Computed values

Crystal; Symmetry; System; Theory; Remark; Result; experiment
InAl3P2SbAs; Amm2; at 1.5 GPa; DFT (r2SCAN); -; lowest optical phonon at the zone centre (negative if imaginary) 34.81 cm⁻¹; -
MgTeO4; I-4; -; DFT (r2SCAN); doubtful: two programs disagree under PBEsol; energy of formation -1.6 eV/atom; -
Sc2TiSe4; Cmmm; -; DFT (PBEsol); -; bulk modulus 68 GPa; -
Ca4HfGe3O12; P-1; -; evGW0@r2SCAN; -; theoretical band gap 5.7 eV; -
NbGa; Cmcm; -; DFT (r2SCAN); -; "density of states within about 0.2 eV of the Fermi level 0.250 states/eV per atom; mean Fermi velocity 4.347 10⁵ m/s; Drude plasma energy (mean over directions) 3.120 eV; resistivity times mean free path, ρλ (mean over directions) 27.43 10⁻¹⁶ Ω m²"; -
orthorhombic CuGeO3; Pmma; -; r2SCAN+D3(BJ); not the ground state; "density 5.212 g/cm³; mean distance to the nearest neighbour 1.788 Å"; density = 5.1 g/cm³ (300 K)
In2AlGaAs2Sb2; Pm; -; DFT (r2SCAN); without LO-TO splitting; top optical phonon 331 cm-1; -
SnSiO4; I-4; external pressure of 2.5 GPa; CHGNet 0.3.0+D3(BJ) (machine-learned potential); -; volume 15 Å³/atom; -
Fe3GaSi2; P6/mmm; -; AM05; -; net moment 0.0 μB/atom; -
MgScGaO4; Imma; -; DFT (r2SCAN); -; mean electron mass 0.44 m_e; -
Mg4SnSiO8; F-43m; -; DD-r2SCANH; -; theoretical smallest direct gap 6.845 eV; -
MgSn2S2Se; Immm; lattice fixed to that of MgPb2S2Se; DFT (PBEsol); -; lowest optical phonon at the zone centre (negative if imaginary) -73.16 cm⁻¹; -